Computed values

TaWN2 (Imm2, no. 44)
functional: AM05
remark: doubtful: it includes the strain energy of another functional's geometry
E_f: -0.74 eV atom⁻¹